First-principles data

Calculations on Ta2V3 [Fmmm] with PBEsol (remark: without LO-TO splitting) yield a highest zone-center phonon frequency of 248 cm⁻¹.